Calculated properties

RbHg2F5 in Immm, Cu substituting for Hg, 1 in 10 by mTASK → net spin magnetization integrated over the cell 1 μB, largest on-site spin moment 0.782 μB
V₄CaO₁₀ in Pm, monoclinic, Hf-on-vanadium substitution (site 2 of 4), 1 in every 8 substituted by HISS → net spin magnetization integrated over the cell 1 μB, largest on-site spin moment 0.781 μB
ScInGaN3 in P-3m1, Si substituting for N (next to 3 Ga and 3 In), 1 in 24 by DD-r2SCANH (remark: doubtful) → net spin magnetization integrated over the cell 1 μB
InGaAl4P6 in P3m1, neutral In-on-P antisite (site 5 of 6), 36-atom cell by r2SCAN+D4 (remark: doubtful: the moment doesn't fit the electron count, so bands are partly filled on this k-mesh) → net spin magnetization integrated over the cell 1.75 μB, largest on-site spin moment 0.243 μB
powellite (MoCaO₄), Al-on-Mo substitution, doped with 25% aluminum by EV93 → net spin magnetization integrated over the cell 3 μB, largest on-site spin moment 0.553 μB
Rb2CdNiF6 in Fm-3m, In substituting for Ni, 1 in 4 by TM (remark: not the ground state; doubtful: the moment doesn't fit the electron count, so bands are partly filled on this k-mesh) → net spin magnetization integrated over the cell 5.519 μB, largest on-site spin moment 1.635 μB
lithium niobate-type TiMgO₃, Fe-on-Mg substitution, 1 in every 8 substituted by r2SCAN+rVV10 → net spin magnetization integrated over the cell 4 μB, largest on-site spin moment 3.609 μB
ilmenite-type SnZnO₃ in R3̄, rhombohedral, Re-on-Zn substitution, 1 in every 8 substituted by DFT (PBEsol) → net spin magnetization integrated over the cell 3 μB
Al₂InAs₃ in P3m1, trigonal, Ge-on-As substitution (site 2 of 6), 1 in every 24 substituted by PBEsol0 (remark: doubtful) → net spin magnetization integrated over the cell 0.000 μB, largest on-site spin moment 0.000 μB
chalcopyrite GaAgSe₂, Mo-on-Ga substitution, 1 in every 10 substituted by vdW-DF2 (remark: doubtful: the moment doesn't fit the electron count, so bands are partly filled on this k-mesh) → net spin magnetization integrated over the cell 1.25 μB, largest on-site spin moment 0.944 μB
Sc₂I₃ in C2/m, monoclinic, Ti-on-Sc substitution (4-fold site), doped with 25% titanium by r2SCAN+rVV10 → net spin magnetization integrated over the cell 1 μB, largest on-site spin moment 0.889 μB
Hf₃La₂O₉ in I23, cubic, neutral missing Hf atom, 28-atom simulation cell by DFT (r2SCAN) → net spin magnetization integrated over the cell 4 μB, largest on-site spin moment 0.837 μB